CrPuO3 (Pnma): calculated and measured properties

Density. Calculations give 9.97 g/cm³ with r2SCAN+U and 10.02 g/cm³ with r2SCAN. In the lab it is 9.727 g/cm³ (perovskite, from unit-cell volume).